With MGGAC, we obtain for CaSnC2O6 (R-3) (+3% biaxial strain in the (0001) plane) a direction-averaged hole mass m_h (harmonic mean) of 2.816 m0.
With HSE06+D3, we obtain for thiourea (CH4N2S) (Pnma) (+1.2% uniaxial strain along [001]) (remark: doubtful) a direction-averaged hole mass m_h (harmonic mean) of 1.397 m0.
With MS2, we obtain for ZnAl4As4S (R3m) (-3.6% biaxial strain in the (0001) plane, other dimensions held) a direction-averaged hole mass m_h (harmonic mean) of 0.377 m0.
With LDA, we obtain for C8H5BrN2O6 (P-1) (remark: doubtful) a direction-averaged hole mass m_h (harmonic mean) of 5.980 m0.
With LDA, we obtain for TeCl (P-1) a direction-averaged hole mass m_h (harmonic mean) of 1.823 m0.
Calculations on ordered BeS0.5Se0.5 (I-42d) (-1% biaxial strain in the (100) plane) with PBEsol yield a direction-averaged hole mass m_h (harmonic mean) of 0.424 m0, an E_strain of 1.746 meV per atom and an average in-plane stress (tensile positive) of -1.622 GPa.
With MS2, we obtain for Pb2ScBiO6 (Fm-3m) (remark: doubtful) a direction-averaged hole mass m_h (harmonic mean) of 1.554 m0.
Calculations on 2H-BaNiO3 (P63/mmc) with r²SCAN yield a direction-averaged hole mass m_h (harmonic mean) of 2.072 m0.
With r2SCAN+D3(BJ), we obtain for C10H12O8 (P-1) (at 1.5 GPa) (remark: doubtful) a direction-averaged hole mass m_h (harmonic mean) of 4.639 m0.
Calculations on Al6As5Sb (Pm) with v2-sregTM yield a direction-averaged hole mass m_h (harmonic mean) of 0.294 m0 and a median ħω of optical transitions of 4.383 eV.
With PBEsol, we obtain for Ag2CdSiSe4 (Pmn21) a direction-averaged hole mass m_h (harmonic mean) of 0.294 m0 and a median ħω of optical transitions of 4.245 eV.
Calculations on CsHTe (P21/m) with SCAN yield a direction-averaged hole mass m_h (harmonic mean) of 0.860 m0.
Calculations on Sr2AlNbO6 (Fm-3m) (+0.75% biaxial strain in the (111) plane) with r2SCAN+rVV10 (remark: doubtful) yield a direction-averaged hole mass m_h (harmonic mean) of 1.163 m0.
With mBJ, we obtain for Cu3NbO4 (I-42m) (remark: doubtful) a direction-averaged hole mass m_h (harmonic mean) of 3.334 m0.
Calculations on ordered Ga0.2Al0.8As0.2Sb0.8 (Imm2) (at 4 GPa) with r²SCAN yield a direction-averaged hole mass m_h (harmonic mean) of 0.206 m0.
Calculations on KLaHf2O6 (P4/mmm) with r²SCAN (remark: doubtful) yield a direction-averaged hole mass m_h (harmonic mean) of 1.542 m0.